DFT results

Q: What does G0W0 from r2SCAN give for SrBi2O6 (space group P-31m)?
A: The calculated difference between the direct and fundamental G0W0 band gaps without excitonic effects is 0.21 eV.